Calculated properties

thermal ALD of NiAl on Al-terminated NiAl(100) using NiCl₂, AlI₃ and H₂ in sequence, doses: 10 Pa for 2 s then 100 Pa for 10 s then 100 Pa for 10 s, with 5 s purges by a mean-field microkinetic model on optB88-vdW//rev-vdW-DF2 (worse than guessing on published processes) (remark: this model missed its lab check; growth may be false or begin too cold, as the functionals may put it too far downhill; growth from the precursor alone may be false; unlimited, CVD-like growth from an endless supply of gas, off the film's composition) -> net number of Al atoms deposited per unit area per cycle at 400 °C 0.00 atoms/nm², net number of Ni atoms deposited per unit area per cycle at 400 °C 3.5 atoms/nm²
diamond cubic Si (Fd-3m), Sb on Si's site next to Te on Si's site, net spin 0 μB at charge +1 and 1 μB at charge 0 by HISS (remark: it has rearranged away from the named sites; depends on the cell's size; this method missed its lab check) -> (+1/0) thermodynamic transition level above the valence band edge 1.35 eV, (+1/0) thermodynamic transition level below the conduction band edge 0.07 eV